| Compound | System | Functional | Remark | Result |
|---|---|---|---|---|
| F absorbed interstitially just beneath the Ti5Si3(0001) surface with Si/Ti termination | F in its lowest-energy position at 2.15–4.3 Å depth, 2.1 atoms nm⁻² | rev-vdW-DF2 | - | ν_min(F) (lowest of 3 modes, fixed host) 247 cm^-1; F vib. freq. (fixed host, 2nd highest of 3 modes) 249 cm^-1; F vib. freq. (fixed host, max. of 3 modes) 256 cm^-1 |
| excess fluorine atom in a-Ir45Ta55 | one simulation box, energy maximum along the lowest-barrier percolating route, surrounded by Ta at 2.04, 2.09 and 2.26 Å | r2SCAN meta-GGA | a learned potential made the glass; no mode is imaginary here, as the unstable one also moves the host | fluorine vibrational wavenumber in the fixed host (lowest of three modes) 148 cm^-1; intermediate of the three vibrational eigenfrequencies of the F atom in a static host 355 cm^-1; ω_max of the three F vibrational modes in the frozen-host approximation 474 cm^-1 |
| the transition state for diffusion of F into the Si-terminated Mo3Si(110) surface | the most weakly bound atom of an adsorbed layer of 10.3 F atoms/nm² (7 per cell), with the others left on the surface, between its most stable site on the surface and that up to 2.15 Å deep | rev-vdW-DF2 | the saddle leads to a state with another adatom moved | frozen-host vibration frequency of the fluorine atom for the softer of its two modes transverse to the path 402 cm^-1; vibrational wavenumber of F in the frozen host (upper of two modes normal to the path) 442 cm^-1 |
| atomic F on the N-terminated ε-TaN(10-11) surface | fluorine overlayer of 4.8 atoms/nm² (4 per cell), most loosely bound atom at its most stable binding site, others left adsorbed | rev-vdW-DF2 | - | ν_min(F) (lowest of 3 modes, fixed host) 191 cm^-1; F vib. freq. (fixed host, 2nd highest of 3 modes) 363 cm^-1; F vib. freq. (fixed host, max. of 3 modes) 432 cm^-1 |
| F adatom on the stepped Rh(211) surface | fluorine overlayer of 5.6 atoms/nm² (4 per cell), most loosely bound atom at its most stable binding site, others left adsorbed | rev-vdW-DF2 | - | ν_min(F) (lowest of 3 modes, fixed host) 119 cm^-1; F vib. freq. (fixed host, 2nd highest of 3 modes) 171 cm^-1; F vib. freq. (fixed host, max. of 3 modes) 365 cm^-1 |
| subsurface interstitial F under the Si-terminated hexagonal MoSi2(10-11) surface | 1.4 F atoms/nm², most stable site up to 2.15 Å deep | rev-vdW-DF2 | - | ν_min(F) (lowest of 3 modes, fixed host) 206 cm^-1; F vib. freq. (fixed host, 2nd highest of 3 modes) 307 cm^-1; F vib. freq. (fixed host, max. of 3 modes) 456 cm^-1 |